Crystal; Symmetry; Case; expt.; Functional; Remark; Result
Ca2HgSn; Fm-3m; -; -; AM05; -; V/N 27.2 Å3/atom
VPtGa; Cmcm; -1.5% uniaxial strain along [010]; -; DFT (PBEsol); -; V/N 14.2 Å3/atom
BaEuAg2Cu2Ge4; C222; -; -; HSE06 hybrid DFT; -; "average DOS within approximately ±0.2 eV of the Fermi level 0.304 states/eV per atom; spin polarization near the Fermi level 2.29 %; maximum local spin moment 6.946 μ_B"
CaC2; P42/mnm; -; CaC2 (C11, I4/mmm): formation enthalpy = -59.8 kJ/mol (298 K); r2SCAN+D3(BJ); doubtful: it includes the strain energy of another functional's geometry; formation energy -0.15 eV/atom
SnPt4S3Se7; P3m1; -2.25% biaxial strain in the (0001) plane; -; optB88-vdW; doubtful: the result may owe much to the strain of another method's geometry; computed lowest direct band-gap energy E_dir 0.797 eV
Bi2InGaC2O2; P3m1; on the lattice of Y2InGaC2O2; -; DFT (PBEsol); -; "directionally averaged hole effective mass (harmonic mean) 0.623 m₀; Hill shear modulus 37.05 GPa; VRH Young's modulus 104.3 GPa; second-order elastic constant C11 251.9 GPa; second-order elastic constant C12 143.4 GPa"
stannite Cu2ZnSiS4; I-42m; -1.6% biaxial strain in the (110) plane; -; PET-OMat-S (machine-learned potential); -; "strain-induced change in total energy 4.346 meV/atom; mean biaxial stress (tension positive) -2.411 GPa"
Sn3Ge3Si2; R3m; -; -; BEEF-vdW; -; average DOS within approximately ±0.2 eV of the Fermi level 0.118 states/eV per atom
V4Pt3Co; P4/mmm; -; -; SevenNet-0 (machine-learned potential); -; "second-order elastic constant C11 246.9 GPa; second-order elastic constant C12 282.7 GPa; second-order elastic constant C13 197.9 GPa; second-order elastic constant C33 417.0 GPa; second-order elastic constant C44 61.73 GPa"
Ca2RhPt3; R-3m; -; -; PBEsol+SOC; -; average DOS within approximately ±0.2 eV of the Fermi level 0.411 states/eV per atom
SrSc2S3O; Cmc21; +2.25% biaxial strain in the (001) plane; -; DD-RSH-CAM; -; computed lowest direct band-gap energy E_dir 2.888 eV
Mo7Ru; Im-3m; -; -; DFT (PBEsol); -; formation energy 0.07 eV/atom